Within r2SCAN, UPa$_{3}$Rb$_{4}$O$_{12}$ (Im$\bar{3}$m, No. 229) is found to have a 6d orbital population per U atom (occupied states) of 1.6, a uranium 6d band centre (filled states only, valence band top at zero) of -4.31 eV, a 5f orbital population per U atom (occupied states) of 2.6, a uranium 5f band centre (filled states only, valence band top at zero) of -1.95 eV, a 2p orbital population per O atom (occupied states) of 4.7 and an oxygen 2p band centre (filled states only, valence band top at zero) of -3.40 eV. Within r2SCAN+U, UMoO4 (Cmmm) is found to have a 6d orbital population per U atom (occupied states) of 1.5, a uranium 6d band centre (filled states only, valence band top at zero) of -5.01 eV, a 5f orbital population per U atom (occupied states) of 2.5, a uranium 5f band centre (filled states only, valence band top at zero) of -2.27 eV, a 4d orbital population per Mo atom (occupied states) of 4.0 and a molybdenum 4d band centre (filled states only, valence band top at zero) of -3.09 eV.